{"compound": "B2 In1 Mg1 O6", "space_group": "R-3", "method": "r²SCAN", "maximum ρλ over the transport axes [×10⁻¹⁶ Ω m²]": 165, "spin polarization of the current [%]": -100}
{"compound": "Al1 Mn1 O8 W2", "space_group": "P-1", "method": "r2SCAN+U", "hole eff. mass (8° from a) [mₑ]": 10, "mh* (9° from b*) [mₑ]": 20}
{"compound": "Bi3 Ge1 Te4 Y8", "space_group": "R-3m", "method": "r2SCAN+rVV10", "Vzz(Ge) [×10²¹ V/m²]": 0.95, "(Vxx − Vyy)/Vzz at the Ge site": 0.00, "magnitude of the Ge quadrupole coupling constant [MHz]": 4.50, "highest zero-field quadrupole resonance frequency of the Ge nuclei [MHz]": 0.750, "Vzz(Bi) [×10²¹ V/m²]": 3.79, "(Vxx − Vyy)/Vzz at the Bi site": 0.02}
{"compound": "TlPbSCl", "space_group": "P3m1", "method": "r2SCAN+rVV10", "NN Pb–S separation [Å]": 2.83, "NN Pb–Cl separation [Å]": 3.16, "NN Tl–Cl separation [Å]": 3.20}